Computed values

When undoped Si3N4 (amorphous) is measured, the band gap is 5.0 eV (approximate value). When Siᵢ⁰ in beta-silicon nitride (simulation box of 28 atoms) is calculated with GGA-PBE, the calculated widest DOS gap near the Fermi level EF is 1.867 eV and the calculated E_gap (HOMO-LUMO) is 0.922 eV.